Calculated properties

## amorphous Al2O3 (7.2 F nm⁻²), reaction AlH* + F* + H2(g) → AlH2* + HF(g) at a top Al atom (originally bonded to 2 O and 2 F), 1.11 nm² surface cell
HSE06-D3(BJ)//r2SCAN+rVV10 results
remark: not checked against measurements; a state may be metastable; one patch of a glass that a learned potential made; the surface is metastable, as it has a lower form
reaction energy for uptake of the ligand: 1.95 eV

## AlF3 in the amorphous phase, reaction Al* + F* + SiCl4(g) → AlCl* + SiFCl3(g) at a top Al atom (originally bonded to 5 F), 1.39 nm² surface cell
rev-vdW-DF2//r2SCAN+rVV10 results
remark: not checked against measurements; one site of one small amorphous model
reaction energy for uptake of the ligand: -0.16 eV